Simulation summary

[r2SCAN+rVV10 on rescaled r2SCAN geometries] tetragonal TiAlN₂ [I4₁/amd], chlorine interstitial, Cl takes a site of N and pushes that atom out, under 1 bar each of HCl and H2, if no compound forms (remark: not checked against measurements; the small cell strains the interstitial, raising its energy): base-10 logarithm of the solid solubility of chlorine at 100 °C in atoms per matrix atom = -118.6, base-10 logarithm of the solid solubility of chlorine at 400 °C in atoms per matrix atom = -68.0, base-10 logarithm of the solid solubility of chlorine at 800 °C in atoms per matrix atom = -44.4
[r2SCAN] cubic Ag [Fm3̄m], chlorine interstitial, under 1 bar each of HCl and H2, if no compound forms (remark: not checked against measurements): base-10 logarithm of the solid solubility of chlorine at 100 °C in atoms per matrix atom = -45.7, base-10 logarithm of the solid solubility of chlorine at 400 °C in atoms per matrix atom = -27.5, base-10 logarithm of the solid solubility of chlorine at 800 °C in atoms per matrix atom = -19.0
[PBEsol on rescaled r2SCAN geometries] Nb [Im-3m], Cl trapped at a vacancy, vacancies in equilibrium, under 1 bar each of HCl and H2, if no compound forms (remark: not checked against measurements): base-10 logarithm of the solid solubility of chlorine at 100 °C in atoms per matrix atom = -28.7, base-10 logarithm of the solid solubility of chlorine at 400 °C in atoms per matrix atom = -17.6, base-10 logarithm of the solid solubility of chlorine at 800 °C in atoms per matrix atom = -12.4